RuCl2(CO)3(ads) → RuCl(CO)3(ads) + Cl(ads) on Ru(0001) at a Cl precoverage of 3.9 nm⁻², 1.02 nm² cell by rev-vdW-DF2 (remark: this method missed its lab check on clean surfaces' barriers) => E_TS(covered) − E_TS(clean), both relative to the gas phase 0.97 eV
Zn on Al's site near the interface of amorphous Al2O3 on amorphous InGa3Zn2O8, 0.2 Å into the amorphous Al2O3 from interface 2, at a site bonded to 4 O, Fermi level at the VBM of amorphous InGa3Zn2O8, against hcp Zn and fcc Al by r²SCAN (remark: one site in one model; not checked against measurements) => defect formation energy E_f for q = +1 5.21 eV, defect formation energy E_f for q = 0 5.56 eV, defect formation energy E_f for q = -1 6.20 eV
the reaction SiH3N(CH3)2* → N(CH3)2* + SiH3* on Si-terminated MnP-type RhSi(011) (axes b < a < c) precovered with 10.1 F per nm², 1.58 nm² cell by r2SCAN+rVV10//rev-vdW-DF2 (remark: the same calculation in rev-vdW-DF2 missed its lab check on clean surfaces' barriers; the layer has a lower arrangement that the search missed; the barrier may be far too high, as the path may not begin at the reactant's lowest pose; the surface itself rearranges; counts from the reactant's rearranged layer; the top may be too high, as its layer is in a higher form than the reactant's; may include a further rebuilding of the surface; any barrier to entering the layer is left out; only an estimate, as no saddle converged; further bonds break past the saddle) => apparent activation barrier, referenced to the gas-phase reactant -0.80 eV
alpha-Al2O3, Mg_Al–Mg_Al pair, charge +1, spin 3/2, about C1 symmetry, nucleus: Al with 6 O at 1.83 to 2.01 Å, 1.83 Å from the atom with the most spin, mean of 2 alike by r2SCAN on HSE06 geometries (remark: the ground state is unsure) => ²⁷Al quadrupolar coupling constant 3.58 MHz, ∫(ρ↑ − ρ↓) dV over the atom's Voronoi cell -0.008 electrons
bare Co(0001), ordered monolayer of the carboxylic acid C19H38O2 (R-COOH → RCOO* + ½ H2, R = octadecyl), 5.44 molecules per nm², 2 per cell by r2SCAN+rVV10 on rev-vdW-DF2 geometries (remark: not checked against measurements) => energy change per molecule on reaction of the gas with the uncoated surface (negative if energy is released) -2.59 eV, substrate workfunction (WF) before SAM deposition 5.12 eV
α-quartz SiO2(10-10) with 7.6 vicinal ≡Si-OH per nm², N atom (in C5H16NSi, which has no bond to the surface; bonded to H, 2 C and Si; donating an H bond to O) of reacted SiMe3(NMe2) (turned into C5H16NSi (with H from the slab, with no bond to the surface)), coverage 0.76 per nm² by r2SCAN ΔSCF on r2SCAN+rVV10 geometries (remark: not checked against measurements; other products may be lower) => N 1s binding energy shift vs. N bound to 2 C and Si in gas-phase DMATMS 2.54 eV, initial-state shift ΔE_init(N 1s) relative to N bonded to 2 C and Si in a free Me3SiNMe2 molecule 3.29 eV, relaxation contribution to the N 1s XPS chemical shift (referenced to N with 2 C and one Si as bonded neighbors in TMSDMA vapor) -0.75 eV
polar orthorhombic (Pca21) Hf0.5Zr0.5O2 with Ga on 3.12% of the cation sites and F on 1.56% of the anion sites, stress-free, one quasi-random Zr16Hf15GaO63F cell, single domain, axis 1 the long one and 3 along the polarization as counted from fluorite by r2SCAN+rVV10 => electronic (clamped-ion) part of the piezoelectric coefficient e33 0.62 C m⁻², ionic contribution to the piezoelectric coefficient e33 -2.18 C m⁻², clamped-ion C33 439 GPa
bare W(110), ordered monolayer of the carboxylic acid C3H6O2 (R-COOH → RCOO* + ½ H2, R = ethyl), 3.54 molecules per nm², 1 per cell by r2SCAN+rVV10 on rev-vdW-DF2 geometries (remark: this kind of calculation missed its lab check; such changes were mostly too negative; a carboxylate has bent over, and binds through its carbon too) => work function shift ΔΦ on coating -1.22 eV
baddeleyite (ZrO2), C_O–C_O pair, charge -1, spin 1/2, on the O site with 4 Zr at a mean 2.21 Å and the O site with 3 Zr at a mean 2.09 Å, about C1 symmetry, nucleus: Zr with 6 O at 2.08 to 2.29 Å and 1 C at 2.38 Å, 3.72 Å from the atom with the most spin by HSE (remark: hardly checked against measurements for such a metal; this charge is never the stable one; much of the isotropic part may be the PAW potential's error; the isotropic part is numerically unsure by about 3 MHz; the orbital term is left out, and may be large; the isotropic part lacks core polarization) => ⁹¹Zr isotropic hyperfine coupling constant 0.28 MHz
rearranged form of fluorinated wurtzite ZnO(10-10), with F, after replacing 3.0 O per nm² by 2 F each, reaction O(surface) + 2 HF(g) → 2 F(surface) + H2O(g), 1.34 nm² cell by HSE06//r2SCAN+rVV10 (remark: not checked against measurements; a rebuilt layer, which a real surface needn't reach) => mean ΔE_rxn from zero up to this coverage -0.74 eV, interval-averaged reaction energy (coverage from 2.2/nm² to the current coverage) -1.37 eV
amorphous mixed oxide of indium, gallium and zinc in the atomic proportions 2:1:3, In atom (bonded to 6 O; 3.58 Å from the defect) at an O vacancy (charge 0; the missing O was bonded to 3 In and 1 Zn; nearest metals In at 1.7 Å, Zn at 1.9 Å, In at 2.5 Å, In at 2.6 Å and In at 3.2 Å) by r²SCAN (remark: such values missed their lab check, which had only other elements; a learned potential made the glass; includes a lasting rearrangement of the glass) => ¹¹⁵In quadrupolar coupling constant C_Q -148 MHz, η_Q 0.80
bilayer of WSiGeN4 (N-Si-N-W-N-Ge-N from the bottom) in AbBcBbA CbBaBbC stacking, sites lettered from the bottom, anions in capitals by rev-vdW-DF2 with spin-orbit coupling (remark: not checked against measurements) => VB maximum position w.r.t. the vacuum above the slab (at 0.03 of the Γ→K segment) -5.733 eV, layer 1 contribution to the VBM (layers counted from the bottom) 2 %, layer 2 contribution to the VBM (layers counted from the bottom) 98 %, conduction band minimum at K relative to the top vacuum level -4.571 eV, fraction of the CBM probability density in layer 1 from the bottom 100 %, fraction of the CBM probability density in layer 2 from the bottom 0.00 %
CH3CHNCH3 adsorbed on the (10-11) facet of Ni2Al3 with Al as the terminating layer by rev-vdW-DF2 (remark: this method missed its lab check on binding energies) => harmonic Gibbs free energy of adsorption at 10 Pa and 200 °C -0.90 eV, harmonic Gibbs free energy of adsorption at 10 Pa and 300 °C -0.62 eV, harmonic Gibbs free energy of adsorption at 10 Pa and 400 °C -0.34 eV
intermediate in the aqueous cleavage of the Si-Si bond of Si(SiH3)(OH)2-SiH3 (a cluster model of silicon) by water, 1 further explicit water, in pure water, associative path; at this point: adduct by B3LYP-D4/C-PCM => silicon–silicon separation along the bond to the leaving group 2.362 angstrom
second transition state for H3PO4-assisted hydrolysis of the Si–N bond in the SiBN cluster model SiF3-NHBH2 in aqueous solution, 3 further explicit waters, etchant at 1 mol/L, associative path; at this point: H transfer by ωB97M-V/SMD//B3LYP-D4 => Si-N Wiberg bond order (bond to the leaving group) 0.69, charge of the central Si in Knizia's intrinsic atomic orbital scheme 1.99 e, IAO partial charge of the leaving nitrogen atom -0.97 e
bare amorphous InGaZnO4, band of the Ga-C stretch of CH3 bonded to Ga (one mode per cell) at the reacting site after the step AlMe2* → AlMe* + Me* (earlier: AlMe3 monomer dissociates at its bond to Me), 1.2 nm² cell by rev-vdW-DF2 (remark: such values missed their lab check in r2SCAN+rVV10; one small patch, and a learned potential made the glass; the product may have lower forms) => vibrational frequency in the harmonic approximation 574 cm-1
Ag [Fm-3m], substitutional Be solute on the Ag site at a coherent (111) twin boundary by RPBE on rescaled r2SCAN geometries (VASP) (remark: not checked against measurements) => segregation energy at the site closest to the fault plane (negative = bound) -0.010 eV
a shorted capacitor of polar (Pca21) ZrO2 (111) between Ru(0001) electrodes, 6 cation planes thick, hcp Ru strained to fit the film, abrupt single-domain model, polarization counted from cubic fluorite, with 1 O added for each outermost cation at its top interface, polarized away from the top interface by PBEsol on r2SCAN+rVV10 geometries (remark: not checked against measurements) => out-of-plane electric field in the film (negative when opposite to the polarization) -2.9 MV/cm
clean Mo(110) surface, band of the C-H stretch of CH3 bonded to Mo and Si (the highest in wavenumber of 3 such; 2 modes per cell) at the reacting site after the step SiHMe3 → SiMe3* + H*, 1.1 nm² cell by GGA-PBEsol (remark: such values missed their lab check in r2SCAN+rVV10; the product may have lower forms) => harmonic vibrational frequency (intensity-weighted average) 2964 cm-1
AlN(0001) bearing 0.75 F per topmost Al, etch step *AlF + HCl(g) → *AlF-Cl + H (on 1 N), where Cl is shared with Al (HCl splitting its H-Cl bond), at a site with one Al that starts bonded to F at 1.67, N at 1.91, N at 1.93 and N at 1.93 Å, 1.00 nm² cell by rev-vdW-DF2//r2SCAN+rVV10 (remark: not checked against measurements; a higher saddle may lie on the way; a lower path may exist; the molecule first splits at other atoms; the polar slab has an unscreened field; the product isn't quite the equation's; the saddle covers only a later part of the step; the saddle covers only part of the step) => activation barrier in the backward direction from an intermediate 1.01 eV
Ti5Si3 [P63/mcm], Mn5Si3-type structure, in shear on (01-10) along [2-1-10], other stresses relaxed by r²SCAN (remark: run without spin, though a magnetic state lies lower at the highest stress) => strain along the plane normal under 21% shear 2.2 %, strain along the plane normal under 24.5% shear 3.0 %, strain along the plane normal under 28% shear 4.0 %, strain along the plane normal under 29.8% shear 4.5 %
the gas-phase protolysis Ir(EtCp)(CO)2 + HCl → IrCl(CO)2 + EtCpH, EtCpH: 1-ethylcyclopentadiene by PW6B95-D3(BJ)//ωB97X-D3(BJ) (remark: the same calculation in ωB97M-V missed its lab check on transition metals' reaction enthalpies) => 298 K reaction enthalpy 101.2 kJ mol⁻¹
rhombohedral Bi2Te3 [R-3m], Se on Te's site, on the 3a site with 6 Bi neighbours at a mean 3.27 Å, with the pure elements as reservoirs by rev-vdW-DF2 with HSE06 band edges (remark: not checked against measurements) => defect formation energy with E_F halfway between the VBM and CBM -0.24 eV, lowest-formation-energy charge state at midgap 0.00 e
bilayer of GaSe-type Ga2SSe (S-Ga-Ga-Se from the bottom) on HfS2 sliding from AbC AbbA to AbC BccB stacking, sites lettered from the bottom, anions in capitals, strained to a common lattice by optB86b-vdW (remark: not checked against measurements) => in-plane lattice constant 3.648 angstrom, change in the electrostatic potential rise from the vacuum below to the vacuum above -3.2 mV, half the magnitude of the change in 2D out-of-plane polarization on switching 0.014 pC/m
GaN [P63mc], PKA on the N sublattice, wurtzite structure, bonded to 4 Ga, 192-atom cell at 0 K, kicked about 3° off [10-10], 59° from pointing at a bonded neighbour, on a line that passes 0.5 Å from the Ga atom 3.7 Å ahead, one trajectory after a recoil of 20.6 eV by PBEsol on r2SCAN geometries (remark: not checked against measurements) => stored defect energy after relaxation 7.40 eV
hydroxyl-covered monoclinic HfO2(001) with a bridging OH density of 7.6 × 10¹⁴ cm⁻², F atom (in C4HF6; bonded to C, and to Hf of the surface) of reacted hexafluorobutadiene (turned into C4HF6 (with H from the slab, on Hf and O)), coverage 0.95 per nm² by HSE06 ΔSCF on r2SCAN+rVV10 geometries (remark: its lab check passed, but had no case like this; other products may be lower) => F 1s binding energy (referenced to the vacuum level of the adsorbate-free surface, calibrated to one measured line) 692.09 eV
rutile TiO2 [P42/mnm], point defect Ru_Ti, charge +3, spin 1/2, about Cs symmetry, nucleus: O with 1 Ru at 1.84 Å and 2 Ti at 2.11 to 2.14 Å, 1.84 Å from the atom with the most spin, mean of 4 alike by r2SCAN on HSE06 geometries => eQV_zz/h at the ¹⁷O nucleus -3.51 MHz, ∫(ρ↑ − ρ↓) dV over the atom's Voronoi cell 0.065 electrons
an intermediate of the gas-phase reaction Mo(N(CH3)2)4 + cyclo[OSiH2OSiH2] → Mo(OSiH2OSiH2N(CH3)2)(N(CH3)2)3, singlet, with both the old and the new bonds; second reactant: a molecular model of a siloxane ring of two Si; surface modeled: silica by PBE0-D3(BJ)//ωB97X-D3(BJ) (ωB97X-V for some structures) (remark: not checked against measurements) => enthalpy minus the summed enthalpies of the isolated reactants, all at 298 K -77.2 kJ mol⁻¹
transition state of the gas-phase protolysis Ir(MeCp)(chd) + HBr → Ir(chd)Br + MeCpH, singlet path; MeCpH: 1-methylcyclopentadiene, chd: 1,3-cyclohexadiene by ωB97X-D3(BJ) => magnitude of ν_imag 190 cm-1, overall charge on the first reactant's atoms by Hirshfeld (stockholder) partitioning 0.56 e
gaseous WF3Cl2, name: dichlorotrifluorotungsten by G0W0@ωB97X-D3(BJ)//ωB97X-D3(BJ) (remark: not checked against measurements) => ionization energy of occupied level 7, counted from the highest, degenerate levels grouped 13.8 eV, ionization energy of occupied level 8, counted from the highest, degenerate levels grouped 14.8 eV, ionization energy of occupied level 9, counted from the highest, degenerate levels grouped 14.8 eV, ionization energy of occupied level 10, counted from the highest, degenerate levels grouped 15.3 eV, ionization energy of occupied level 11, counted from the highest, degenerate levels grouped 15.7 eV, ionization energy of occupied level 12, counted from the highest, degenerate levels grouped 16.6 eV
SiH4* + Cl* → SiH3* + HCl* reaction on Ni/Si-terminated NiSi(111) predosed to 6.9 Cl per nm², 1.16 nm² cell by harmonic transition-state theory on RPBE//rev-vdW-DF2 (remark: the layer rearranges into a higher form than its reference, and a lower one may exist; the surface itself rearranges; DFT didn't follow the whole path) => log10 of the forward rate coefficient in s⁻¹ per surface site at 200 °C, for unit coverages of the reactants -4.0, log10 of the forward rate coefficient in s⁻¹ per surface site at 300 °C, for unit coverages of the reactants -1.2, log10 of the forward rate coefficient in s⁻¹ per surface site at 400 °C, for unit coverages of the reactants 0.8
amorphous In-Ga oxide (In:Ga = 1:1), O atom (bonded to 2 In and 1 Ga at 1.86 to 2.11 Å), defect-free, quenched sample 6 by HSE06 on r2SCAN geometries (remark: such values missed their lab check; a learned potential made the glass) => ¹⁷O quadrupole coupling C_Q (eQV_zz/h) 4.70 MHz